Relaxed structures from a DFT study of an ordered monolayer of the carboxylic acid C12H24O2 (R-COOH → RCOO* + H*, R = undecyl, H* on a surface anion) on bare GaN(10-10)

They can include metastable forms, forms that only their symmetry keeps from distorting, and reference structures, such as a clean host or a free molecule. Many lattices were held, and may come from another functional. Learned potentials proposed many of the starting structures, and made any amorphous part.

A slab (24 C, 40 Ga, 48 H, 40 N and 4 O atoms), relaxed in rev-vdW-DF2 with the first 40 atoms held:
156
Lattice="-13.6372 -1.5158 0 -0.3234 -6.0632 0 0 0 42" pbc="T T F"
N -5.444 -6.62 1
N -13.497 -5.104 1
N -2.652 -5.104 1
N -10.705 -3.588 1
N -7.912 -2.072 1
Ga -12.642 -6.679 1.248
Ga -9.85 -5.163 1.248
Ga -7.057 -3.647 1.248
Ga -4.265 -2.131 1.248
Ga -1.473 -0.616 1.248
Ga -4.343 -5.317 1.797
Ga -12.396 -3.802 1.797
Ga -1.551 -3.802 1.797
Ga -9.604 -2.286 1.797
Ga -6.812 -0.77 1.797
N -10.855 -6.64 1.881
N -8.063 -5.125 1.881
N -5.271 -3.609 1.881
N -13.324 -2.093 1.881
N -2.479 -2.093 1.881
N -4.051 -5.856 3.729
N -12.104 -4.341 3.729
N -1.259 -4.341 3.729
N -9.312 -2.825 3.729
N -6.519 -1.309 3.729
Ga -11.179 -6.043 3.779
Ga -0.334 -6.043 3.779
Ga -8.387 -4.527 3.779
Ga -5.595 -3.012 3.779
Ga -2.803 -1.496 3.779
N -12.261 -7.38 4.649
Ga -5.745 -6.065 4.622
N -9.469 -5.864 4.649
Ga -2.953 -4.549 4.622
N -6.677 -4.348 4.649
Ga -11.006 -3.033 4.622
Ga -0.161 -3.033 4.622
N -3.885 -2.832 4.649
Ga -8.214 -1.517 4.622
N -1.093 -1.316 4.649
Ga -12.569 -6.825 6.522
N -5.438 -6.609 6.494
Ga -9.777 -5.292 6.513
N -13.498 -5.106 6.488
N -2.665 -5.105 6.496
Ga -6.972 -3.792 6.518
N -10.713 -3.579 6.512
Ga -4.19 -2.268 6.515
N -7.91 -2.074 6.487
Ga -1.401 -0.754 6.523
Ga -7.139 -6.81 7.391
N -10.857 -6.605 7.441
Ga -4.348 -5.306 7.449
N -8.085 -5.099 7.438
Ga -12.435 -3.782 7.411
Ga -1.568 -3.783 7.404
N -5.272 -3.588 7.439
Ga -9.604 -2.254 7.397
N -13.339 -2.069 7.43
N -2.508 -2.066 7.44
N -1.252 -4.354 9.231
N -6.502 -1.323 9.225
Ga -11.221 -6.078 9.318
Ga -8.31 -4.522 9.318
N -12.124 -4.371 9.328
Ga -5.62 -3.067 9.311
N -9.285 -2.83 9.314
Ga -2.739 -1.486 9.33
N -4.056 -5.865 9.369
Ga -0.015 -0.017 9.36
Ga -11.094 -2.896 9.923
Ga -5.833 -5.994 10.149
Ga -0.267 -2.959 10.148
Ga -8.18 -1.477 10.117
N -12.264 -7.376 10.189
N -9.467 -5.864 10.164
Ga -2.911 -4.53 10.164
N -6.679 -4.332 10.237
N -3.876 -2.851 10.176
N -1.101 -1.299 10.218
H -4.03 -2.551 11.148
H -9.597 -5.61 11.154
O -2.319 -4.768 12.014
O -0.262 -3.769 11.97
O -7.704 -1.676 11.988
O -5.573 -0.841 11.972
C -1.141 -4.54 12.484
C -6.545 -1.477 12.51
H -13.479 -2.479 12.601
H -5.695 -3.943 12.883
H -12.135 -1.402 12.997
C -13.056 -1.852 13.406
H -12.012 -4.425 13.542
H -4.359 -2.985 13.562
C -0.75 -5.28 13.736
C -5.394 -3.326 13.751
C -6.324 -2.101 13.86
H -10.739 -3.318 14.107
H -4.401 -5.852 14.153
H -1.654 -5.715 14.184
H -7.302 -2.407 14.258
H -0.299 -4.568 14.449
C -11.7 -3.791 14.394
H -5.88 -1.356 14.539
H -10.752 -6.434 14.64
C -12.756 -2.708 14.632
H -3.372 -4.73 15.043
C -5.443 -4.17 15.026
H -13.692 -3.193 14.971
C -4.354 -5.237 15.072
H -6.442 -4.642 15.107
H -9.483 -5.35 15.234
H -2.99 -1.672 15.338
C -10.472 -5.781 15.491
H -12.428 -2.061 15.47
C -11.499 -4.658 15.638
H -9.201 -2.324 15.832
H -12.472 -5.101 15.925
H -5.346 -3.51 15.909
C -4.405 -6.142 16.306
C -2.952 -1.109 16.293
H -1.984 -0.573 16.284
H -1.769 -3.565 16.384
H -5.062 -0.594 16.36
H -11.206 -4.011 16.488
H -7.986 -1.212 16.482
C -8.977 -1.663 16.692
C -10.351 -6.621 16.766
H -11.336 -7.071 16.995
H -8.089 -4.267 17
H -4.34 -5.527 17.224
H -0.451 -5.474 17.32
C -1.746 -3.053 17.367
H -0.815 -2.453 17.37
H -3.885 -2.689 17.457
C -2.944 -2.105 17.454
H -10.119 -5.954 17.618
H -6.859 -3.183 17.656
C -7.849 -3.627 17.87
C -8.886 -2.507 17.965
H -9.88 -2.943 18.187
H -13.161 -5.892 18.346
C -0.433 -5.005 18.323
H -2.92 -1.559 18.416
H -2.577 -4.727 18.467
C -1.661 -4.105 18.472
H -8.643 -1.851 18.824
H -7.011 -5.289 19.017
C -7.758 -4.487 19.13
H -12.75 -2.174 19.243
H -8.727 -4.962 19.359
H -0.888 -0.69 19.373
C -0.006 -0.029 19.392
H -1.635 -3.607 19.46
H -7.471 -3.882 20.005
H -13.902 -7.168 20.4
